Within r²SCAN, an In atom (bonded to 5 O; 3.58 Å from the defect) at an O vacancy holding two H (charge +2; as one H on metal and a hydroxyl; the missing O was bonded to 2 In and 1 Ga; nearest metals Ga at 1.7 Å, In at 2.0 Å, In at 2.3 Å, In at 3.6 Å and Zn at 4.6 Å) in reduced-density amorphous InGaZnO4 (ρ = 4.75 g cm⁻³) (remark: not checked against measurements; a learned potential made the glass; without the cell's charged background, about 0.2 eV higher per unit of positive charge; with the core hole its sign may differ) is found to have an initial-state In 1s binding-energy shift (relative to its element's mean in the defect-free film) of 0.05 eV and an initial-state In 1s binding-energy shift (relative to the same atom without the defect) of 0.02 eV.
A substitutional germanium impurity at the aluminum site complexed with a missing aluminum atom (Ge_{Al}–v_{Al}) in alpha-Al2O3 (charge -1, spin 1/2, about C1 symmetry, nucleus: Al with 6 O at 1.84 to 1.99 Å, 1.99 Å from the atom with the most spin) was studied in PBEsol on HSE06 geometries (remark: the isotropic part lacks core polarization), where its isotropic ²⁷Al hyperfine coupling a equals -12.6 MHz and its axial ²⁷Al hyperfine coupling b (A∥ = a + 2b) equals 0.48 MHz.
Within CCSD(T)//ωB97X-D3(BJ), gaseous SeO2Cl (name: chlorodioxoselenium) is found to have an adiabatic electron affinity of 4.54 eV.
A Si dangling bond (backed by two Si and one Ge, a model of the Pb1 centre) near the interface of SiO2 layer on Si0.75Ge0.25(001) strained to match silicon in-plane (1.0 Å into the Si0.75Ge0.25 from interface 1, total charge 0, reaction: Si• + HF → Si-F + H) was studied in HISS + transition-state theory with a kT/h prefactor (remark: one path at one site in one model; a route with other bond changes is lower; an end point may not be fully relaxed; more than one step, with one saddle converged; the path dips below its start; not checked against measurements), where its log10 of the zero-point-corrected forward rate per second (at 125 °C) equals -10.5 and its log10 of the zero-point-corrected forward rate per second (at 400 °C) equals -0.7.
Within r²SCAN, Re3As7 [Im-3m] (r2SCAN-relaxed structure) is found to have a mean Fermi velocity of 1.96 ×10⁵ m/s.
The reaction O-SiH(NMe2)2* + H → O-SiH(NMe2)* + HNMe2 (ligand's removal by a hydrogen atom; following O-H* + SiH(NMe2)3 → O-SiH(NMe2)2* + HNMe2; the grafted Si is bonded to one O of the surface) on hydroxylated α-cristobalite SiO2(101) with 4.9 single silanols per nm² (periodic surface cell, 1.63 nm²) was studied in HSE06-D3(BJ)//r²SCAN+rVV10 (remark: not checked against measurements; the saddle covers only part of the step), where its activation barrier (from the adsorbed state) equals 0.46 eV, its transition-state energy (relative to the separated reactants) equals 0.46 eV, its reverse barrier (from the adsorbed products) equals 0.06 eV and its overall barrier (largest rise from any state to a later one, desorption included) equals 0.46 eV.
Within ωB97M-V//ωB97X-D3(BJ), GeH(SiH3)⁻ formation by electron attachment to gas-phase GeH2(SiH3) with loss of a neutral hydrogen atom (remark: not checked against measurements) is found to have a thermochemical threshold energy at 0 K of 0.96 eV.
Within ωB97X-D3(BJ), gaseous Nb(NEt2)⁺ (quartet, rearranged, cation of: (diethylamido)niobium) is found to have a zero-point energy of 3.760 eV.